{"compound": "Cu3Au-type TiPt3", "method": "PBEsol", "lowest optical phonon at the zone centre (negative if imaginary) [cm⁻¹]": 105.2}
{"compound": "ordered Ga0.75Al0.25Sb0.25As0.75", "space_group": "Cm, #8", "method": "PET-OMAD-S (machine-learned potential)", "lowest optical phonon at the zone centre (negative if imaginary) [cm⁻¹]": 53.86}
{"compound": "BaSi", "space_group": "Cmcm, #63", "system": "pressurized to 0.5 GPa", "method": "PBE", "lowest optical phonon at the zone centre (negative if imaginary) [cm⁻¹]": 74.38}
{"compound": "trigonal Te", "system": "(0001) in-plane biaxial strain of +1.6%", "method": "r2SCAN+D3(BJ)", "lowest optical phonon at the zone centre (negative if imaginary) [cm⁻¹]": 86.72}
{"compound": "ordered PbGe2.5Si2.5", "space_group": "Pm, #6", "method": "MACE-MPA-0 (machine-learned potential)", "lowest optical phonon at the zone centre (negative if imaginary) [cm⁻¹]": 42.65}
{"compound": "MgZnCl4", "space_group": "I41/amd", "method": "PET-MAD-S 1.6 (machine-learned potential)", "lowest optical phonon at the zone centre (negative if imaginary) [cm⁻¹]": -199.7}
{"compound": "GeSi5", "space_group": "I-4m2, #119", "system": "pressurized to 2 GPa", "method": "GFN1-xTB (tight binding)", "lowest optical phonon at the zone centre (negative if imaginary) [cm⁻¹]": 92.03}
{"compound": "Sn2Ge3C7", "space_group": "P3m1, #156", "method": "SevenNet-0 (machine-learned potential)", "remark": "doubtful: it relaxed to a cell whose proportions differ from the given one's by over 8%", "lowest optical phonon at the zone centre (negative if imaginary) [cm⁻¹]": 26.20}
{"compound": "cubic perovskite NaMgF3", "method": "PBEsol", "remark": "doubtful: two programs disagree under PBEsol", "lowest optical phonon at the zone centre (negative if imaginary) [cm⁻¹]": -49.71}
{"compound": "Ta6CN2", "space_group": "P312, #149", "method": "PBE", "lowest optical phonon at the zone centre (negative if imaginary) [cm⁻¹]": 118.7}
{"compound": "ordered In0.8Ga0.2N", "space_group": "R-3m, #166", "method": "MACE-MPA-0 (machine-learned potential)", "lowest optical phonon at the zone centre (negative if imaginary) [cm⁻¹]": 45.01}
{"compound": "CuGaBTe4", "space_group": "I-4, #82", "method": "AM05", "lowest optical phonon at the zone centre (negative if imaginary) [cm⁻¹]": 64.70}
{"compound": "Ag2TiMoO6", "space_group": "P4/mmm, #123", "method": "PBE", "lowest optical phonon at the zone centre (negative if imaginary) [cm⁻¹]": -229.3}
{"compound": "NiCuAl2", "space_group": "P4/mmm, #123", "method": "r²SCAN", "lowest optical phonon at the zone centre (negative if imaginary) [cm⁻¹]": 156.6}
{"compound": "Li2InPb", "space_group": "Fm-3m, #225", "method": "r²SCAN", "lowest optical phonon at the zone centre (negative if imaginary) [cm⁻¹]": 64.62}
{"compound": "CdMnS2", "space_group": "P-3m1, #164", "method": "PBEsol", "remark": "not the ground state", "lowest optical phonon at the zone centre (negative if imaginary) [cm⁻¹]": 73.68}